First-principles data

When BaAl2O4(10-10) with a BaI2(001) overlayer, lattice match 2 is calculated with r²SCAN+rVV10 with HSE06 band edges, the VBO (film relative to the substrate) is 1.72 eV and the CBO (film relative to the substrate) is -0.0213 eV.
We ran r²SCAN+rVV10 with HSE06 band edges on PrN(100) with a CaWO4(001) overlayer (remark: 4f levels left out) and found that its VBO (film relative to the substrate) is -4.95 eV and its CBO (film relative to the substrate) is 0.209 eV.
We ran r²SCAN+rVV10 with HSE06 band edges on R-3m Ba3Nb2O8(01-12) on Pbam Bi2Al4O9(100) and found that its VBO (film relative to the substrate) is -0.926 eV and its CBO (film relative to the substrate) is 1.40 eV.
When TiO2(100) (P4_2/mnm) with a LuN(100) overlayer is calculated with r²SCAN+rVV10 with HSE06 band edges, the VBO (film relative to the substrate) is 2.84 eV and the CBO (film relative to the substrate) is 0.532 eV.
We ran r²SCAN+rVV10 with HSE06 band edges on YF3(101) with a NaLuS2(0001) overlayer and found that its VBO (film relative to the substrate) is 6.18 eV and its CBO (film relative to the substrate) is -0.883 eV.
We ran r²SCAN+rVV10 with HSE06 band edges on I41/amd TaBO4(110) on P42/mnm SnO2(100) and found that its VBO (film relative to the substrate) is 0.432 eV and its CBO (film relative to the substrate) is 2.87 eV.
We ran r²SCAN+rVV10 with HSE06 band edges on AlGaN2(100) [wurtzite (11-20)] with a polar orthorhombic ZrO2(210) overlayer and found that its VBO (film relative to the substrate) is -1.28 eV and its CBO (film relative to the substrate) is -0.166 eV.
When InGaSb2(112) [zincblende (110)] with an AgAlO2(10-10) overlayer is calculated with r²SCAN+rVV10 with HSE06 band edges, the VBO (film relative to the substrate) is -2.14 eV and the CBO (film relative to the substrate) is 0.625 eV.
When Fm-3m BaSe(100) on Fm-3m Rb2TeCl6(100) is calculated with r²SCAN+rVV10 with HSE06 band edges, the VBO (film relative to the substrate) is 1.50 eV and the CBO (film relative to the substrate) is 1.10 eV.
When monoclinic Ga2O3(100) with a SiGe(110) overlayer is calculated with r²SCAN+rVV10 with HSE06 band edges, the VBO (film relative to the substrate) is 3.66 eV and the CBO (film relative to the substrate) is 0.503 eV.
We ran r²SCAN+rVV10 with HSE06 band edges on R-3m KErS2(10-11) on Fd-3m Si(100) (remark: 4f levels left out) and found that its VBO (film relative to the substrate) is -1.84 eV and its CBO (film relative to the substrate) is 0.243 eV.
We ran r²SCAN+rVV10 with HSE06 band edges on NaF(100) with a cubic GaN(110) overlayer, lattice match 2 and found that its VBO (film relative to the substrate) is 3.45 eV and its CBO (film relative to the substrate) is -2.39 eV.